Calculated properties

Compound & Symmetry & Theory & Result \\
\hline
C2H3KS3 & P21/c & HSE06 & calculated band-gap energy 3.28 eV \\
CaLa2B10O19 & C2 & r2SCAN & second-order elastic constant C44 24.4 GPa; second-order elastic constant C55 59.8 GPa; second-order elastic constant C66 79.8 GPa; second-order elastic constant C15 17.1 GPa; second-order elastic constant C25 14.7 GPa; second-order elastic constant C35 29.4 GPa \\
Au8In2Ge & Immm & r2SCAN & L* (CIELAB colour) 87; color coordinate a* 0.00; b* coordinate in CIELAB colour space 6; CIELAB chroma 6 \\
RbPrSe4 & P4/nbm & r2SCAN+rVV10 & electron effective mass m* 0.50 m_e \\